[HSE06 on r²SCAN geometries (VASP)] cubic GaP (space group F4̄3m), S_P at the (111) intrinsic stacking fault, charge state +1 (remark: not checked against measurements; uncertain by about 0.005 eV from the potential step across the fault): segregation energy (on the site nearest the fault plane, negative if bound, from the side of the polar fault on which the guest's energy is lower) = -0.011 eV
[rev-vdW-DF2] substitutional O at the Si site 2.5 Å below the Ni/Si-terminated NiSi(111) surface, lattice parameters b < a < c, O moves off the lattice site on relaxation (remark: this method missed its lab check on pure metals; a whole plane shifted sideways, so it may depend on the slab's size; metastable, as the impurity lies over 1 eV lower away from the site; reference state: a whole plane shifted sideways, so it may depend on the slab's size): segregation energy (from the like site 4.9 Å deep, negative if this site is favored) = -0.09 eV
[HSE06 on r²SCAN geometries] hexagonal GaN (space group P6₃mc), substitutional Sb on the Ga site at the (101̄0) IDB*, charge state 0 (remark: not checked against measurements): segregation energy (on the site nearest the fault plane, negative if bound) = -0.443 eV
[PBEsol on r²SCAN geometries] cubic Cu (space group Fm3̄m), Ag_Cu at the (111) extrinsic stacking fault (remark: not checked against measurements): segregation energy (on the site nearest the fault plane, negative if bound) = -0.007 eV, segregation energy (on the lowest site near the fault, negative if bound) = -0.010 eV
[PBEsol on r²SCAN geometries] hexagonal Ti (space group P6₃/mmc), substitutional Nb solute on the Ti site at the (0001) deformation fault (I2) (remark: not checked against measurements): segregation energy (on the site nearest the fault plane, negative if bound) = -0.191 eV
[PBEsol on rescaled r²SCAN geometries (VASP)] cubic Si (space group Fd3̄m), interstitial Li atom at an intrinsic stacking fault (ISF) on (111), charge state +1 (remark: not checked against measurements): segregation energy (on the lowest site in the fault, negative if bound) = -0.153 eV
[RPBE on rescaled rev-vdW-DF2 geometries] single B-for-Mo substitution 1.1 Å under the terminating Si plane of tetragonal MoSi₂(112), B moves off-site on relaxation (remark: the same calculation in rev-vdW-DF2 missed its lab check on pure metals; metastable, as a structure with a displaced host atom lies lower; reference state: metastable, as the impurity lies lower away from the site): segregation energy (from the like site 5.0 Å deep, negative if this site is favored) = -1.03 eV
[RPBE on r²SCAN geometries] Ru (space group P63/mmc), Zn on Ru's site at the top of the slip by 1/3[1-100] on (0001) (remark: not checked against measurements; the reference site may not be converged): segregation energy (on the site nearest the fault plane, negative if bound) = -0.566 eV